Sc2InAl2N5 [Imm2], Imm2 order with 68% unlike pairs by PET-OMat-S (machine-learned potential) => energy difference ΔE with respect to the Imm2 arrangement having 37% dissimilar-atom pairs 36.12 meV per atom